Computed values

Within LDA, BaZn2SiGeO7 (No. 11) (remark: doubtful: it includes the strain energy of another functional's geometry) is found to have an energy of mixing from BaZn2Si2O7 and BaZn2Ge2O7 in the Cmcm structure of 0.420 meV/atom. Within HSE06, Ba2Zn4SiGe3O14 (Pm) (remark: doubtful: it includes the strain energy of another functional's geometry) is found to have an energy of mixing from BaZn2Si2O7 and BaZn2Ge2O7 in the Cmcm structure of 1.156 meV/atom.